Simulation summary

Formula	Space group	Theory	Shear modulus [GPa]	Modulus of elasticity in tension [GPa]
FeNi₄Al₆	Immm	r2SCAN meta-GGA	93	231
Fe₁₁O₁₆	Cm	r2SCAN+U	61	161
MgAuBi	F-43m	r2SCAN+rVV10	23	62
MgSO₃·5H₂O	P1	r2SCAN meta-GGA	17	44
MgAl₂ZrN₄	R-3m	r2SCAN meta-GGA	111	278
LaThCo₄B₄	F222	r2SCAN meta-GGA	64	171
Fe8O9(OH)6	C2/m	r2SCAN+U+rVV10	56	142
WMoN4	P-6m2	r2SCAN meta-GGA	230	569